Simulation summary

MgCdZn2O4 [I-42m, No. 121] | strained cells' levels (r²SCAN, without spin-orbit coupling) | electron DP constant 2.3 eV
sodium germanate [Cmc21, No. 36] | strained cells' levels (r²SCAN, without spin-orbit coupling) | electron DP constant 1.6 eV